Simulation summary

compound  symmetry  method  result  experiment
GaInBN<sub>3</sub>  P3m1  DFT (PBE)  density 5.887 g/cm³; mean distance to the nearest neighbour 1.788 Å; lattice constant a 3.141 Å; lattice constant c 7.834 Å; mean distance from the In site to its 4 nearest neighbours 2.108 Å  -
Ni  Fm-3m  DFT-LDA  density 9.725 g/cm³; mean distance to the nearest neighbour 2.420 Å; lattice constant a 3.422 Å; mean distance from the Ni site to its 12 nearest neighbours 2.420 Å  density 8.8 g/cm³, a = 3.524 Å (fcc, 298 K, 99.99% Ni)